Simulation summary

G₀W₀@r2SCAN + r2SCAN relaxation energies gives a nitrogen atom occupying an oxygen lattice site in ordered Hf0.5Zr0.5O2 (P21) (ordered alloy, substitution at a 2a site surrounded by 2 zirconium, 1 hafnium and 1 oxygen atoms, on average 2.21 Å away) (remark: a charge may not be stable; an unsure finite-size correction; the carriers may be the host's own; the host's gap may be too narrow; not converged with the cell's size; not checked against measurements) a transition level above valence band (+5/+4) of 0.09 eV.
DD-r2SCAN gives an iridium interstitial defect in Si (silicon) (spin state with total moment 0 μB for defect charge +1 and 1 μB for defect charge 0) (remark: the spin is unsure) a transition level above valence band (+1/0) of 0.25 eV and a transition level below conduction band (+1/0) of 0.90 eV. In experiments on Si (Fd-3m), the defect level below the conduction band is 0.16 eV (for Ir, donor, interstitial, tentative assignment).